First-principles data

With MACE-MPA-0 (machine-learned potential), we obtain for Cu₄Cd₄AsP₃ (P-43m, #215) (remark: without LO-TO splitting) a highest zone-center phonon of 255 cm⁻¹.

With PET-OMat-S (machine-learned potential), we obtain for CdHgS₂ (P-4m2, #115) a shear modulus (Hill average) of 17.17 GPa, a Young's modulus (Hill average) of 46.33 GPa, an elastic constant C11 of 80.32 GPa, an elastic constant C12 of 28.79 GPa, an elastic constant C13 of 44.57 GPa and an elastic constant C33 of 63.29 GPa.

Calculations on actinium nitride (AcN) (P6₃mc, #186) with PET-OMat-S (machine-learned potential) yield a volume of 25.2 Å³ per atom.

Experimentally, MgO (Fm-3m) at ambient pressure has a band gap of 7.8 eV (direct). Calculations on MgO (Fm-3m) (at 5 GPa) with GW (G0W0 from PBE) yield a theoretical band gap of 7.54 eV.

Calculations on In₂Al₂AsPSb₂ (Pmm2, #25) (-3% uniaxial strain along [100]) with GGA-PBE yield a lattice constant a of 4.172 Å, a lattice constant b of 4.380 Å, a lattice constant c of 12.46 Å, a density of 4.616 g/cm³, a mean distance to the nearest neighbour of 2.570 Å and a shortest distance from In to its first shell of neighbours of 2.623 Å.

With PBE+D3(BJ), we obtain for Mo₂S₂SeTe (P3m1, #156) a volume of 19.4 Å³ per atom.

Calculations on ZrSnS₄ (Cmmm, #65) with GGA-PBE (remark: without LO-TO splitting) yield a highest zone-center phonon of 365 cm⁻¹.

With GGA-PBEsol, we obtain for SnSi₃CGe₃ (Amm2, #38) (+1% uniaxial strain along [010]) a density of states within about 0.2 eV of the Fermi level of 0.245 states/eV per atom.

Calculations on LiAlZr₂O₆ (Pmm2, #25) with GGA-PBEsol yield a theoretical band gap of 2.15 eV.

Calculations on Au2Bi2PNCl2 (R3m) (at 1.5 GPa) with vdW-DF-C09 yield a volume of 22.4 Å³ per atom.

With optB88-vdW, we obtain for CdSnO2 (P4/nmm) (at 1.5 GPa) a volume of 16.7 Å³ per atom.

Calculations on W₂S₃Se (P-6m2, #187) (P-6m2 order with 20% unlike pairs) with r2SCAN meta-GGA yield a theoretical smallest direct gap of 1.129 eV.

With MACE-MPA-0 (machine-learned potential), we obtain for AgVS2 (C2/m) a shear modulus (Hill average) of 31.70 GPa, a Young's modulus (Hill average) of 80.32 GPa, a highest zone-centre vibration of the computed cell of 366.5 cm⁻¹, a Poisson's ratio (Hill average) of 0.267, a longitudinal speed of sound in a polycrystal of 4.336 km/s and a transverse speed of sound in a polycrystal of 2.445 km/s.

With GGA-PBE, we obtain for RuIrCu6Al8 (Cmmm) (-0.5% uniaxial strain along [100]) a density of states within about 0.4 eV of the Fermi level of 0.291 states/eV per atom, an energy relative to the unstrained cell of 0.082 meV/atom and a uniaxial stress, positive in tension of -0.500 GPa.

With PET-OMat-S (machine-learned potential), we obtain for Mg₂CdZn₃O₆ (R3, #146) a volume of 13.0 Å³ per atom.

With HSE06@PBE, we obtain for antifluorite Rb2S (Fm-3m) (at 1 GPa) a theoretical smallest direct gap of 3.619 eV.